{"compound": "BaSnS2", "system": "(010) film, about 12 Å thick", "method": "r²SCAN+rVV10", "electron affinity χ [eV]": 1.78}
{"compound": "hexagonal NbW2MoSe8", "space_group": "No. 187", "system": "Br replacing Se (Br_Se) (site 3 of 4), 1 in 24", "method": "PBE+D3(BJ)", "near-Fermi-level density of states (DOS, window half-width ≈ 0.4 eV) [states/eV per atom]": 0.284}